Computed values

According to DFT-r2SCAN, ThBiSb [Pnma] has an energy of formation of -0.8 eV per atom. According to r2SCAN+rVV10, Cd2AsI [I-42d] has an energy of formation of -0.3 eV per atom. According to DFT-r2SCAN, PdBi [Cmcm] has an energy of formation of -0.3 eV per atom. At the DFT-r2SCAN level, Hf3Ta2Ga3H [P63/mcm] shows an energy of formation of -0.5 eV per atom. According to DFT-r2SCAN, Cs2Cu2SnS4 [C2] has an energy of formation of -0.8 eV per atom. According to DFT-r2SCAN, TiH4As2O9 [I4] has an energy of formation of -1.5 eV per atom. At the optB86b-vdW level, Rb2CuCl4 (rubidium tetrachlorocuprate) [Cmce] shows an energy of formation of -1.6 eV per atom. According to r2SCAN+rVV10, Sr3Sc2O5Cl2 [I4/mmm] has an energy of formation of -3.4 eV per atom.